First-principles data

Crystal	Space group	System	Functional	Remark	Result
MnCo₃B₂	Fmm2, No. 42	-	r2SCAN	-	average DOS within approximately ±0.4 eV of the Fermi level 0.553 states/eV per atom; spin polarisation in the vicinity of the Fermi level -21.26 %; maximum atom-resolved spin moment 2.917 μ_B
ZrMoZn₄	F4̄3m, No. 216	+1% biaxial strain in the (111) plane, other dimensions held	r2SCAN	without LO-TO splitting	top zone-centre optical mode 311 cm^-1
Sn₆SiC	P3m1, No. 156	-0.75% biaxial strain in the (0001) plane	r2SCAN	-	average DOS within approximately ±0.2 eV of the Fermi level 0.247 states/eV per atom; strain energy per atom 1.133 meV per atom; average in-plane normal stress (+ tensile, − compressive) -0.816 GPa
Nb₃MoRu₂	Cmmm, No. 65	-0.75% biaxial strain in the (001) plane	PET-MAD-S 1.6 (machine-learned potential)	-	strain energy per atom 2.024 meV per atom; average in-plane normal stress (+ tensile, − compressive) -2.721 GPa
Li₂ClBr	R3̄m, No. 166	-	PBEsol	-	calculated minimum vertical band gap 5.037 eV
V6Mn4CoPd	I4/mmm	-	PBEsol	-	excess enthalpy over a mechanical mixture of P4/mmm V₃Mn₂Co and P4/mmm V₃Mn₂Pd 45.31 meV per atom; Poisson's ratio (Voigt–Reuss–Hill average) 0.335; polycrystalline longitudinal sound velocity 6.688 km/s; polycrystalline shear wave velocity 3.330 km/s; elastic Debye temperature θ_D 487.0 K
Zr₃S₂Se₄	P3̄m1, No. 164	-	rVV10	-	average volume per atom 25.0 Å³/atom
In₄GaP₃As₂	R3m, No. 160	+3% uniaxial strain along [11-20]	N12-SX	-	calculated minimum vertical band gap 0.667 eV